DFT results

α-quartz silicon dioxide, complex formed by phosphorus substituting for silicon and nitrogen substituting for oxygen, charge 0, atom: O with 1 P at 1.58 Å and 1 Si at 1.65 Å, 1.6 Å from the defect; r2SCAN; ground-state Bader charge of O: -1.59 e; change in O Bader charge relative to the perfect crystal: 0.03 e